DFT results

LaNi₃Ge₂ in P6₃/mmc, No. 194 by r2SCAN => shear elastic modulus 39.4 GPa, tensile modulus 107 GPa, Poisson's ratio ν 0.36, theoretical density 7.88 g/cc, bulk modulus B 124 GPa, universal anisotropy index A^U 1.1
ZnTiTeO₆ in P3̄1c, No. 163 by r²SCAN shifted to the HSE06 gap => refractive index n (λ → ∞) 2.09, electronic part of the relative permittivity (ε_el) 4.39, n(589 nm) 2.15, Δn(λ → ∞) 0.157, birefringence at 589 nm 0.172, reciprocal dispersive power 25
CoPdBr₄ in C2/c, No. 15 by r²SCAN+U+rVV10 shifted to the HSE06 gap => n (λ = 589 nm, E at 18° to c) 2.08, RI at 589 nm (along b) 2.44, n(589 nm) at 12° from the a axis 2.56
C₁₂H₉FN₂O in Cc, No. 9 by HSE06 => calculated E_g 3.95 eV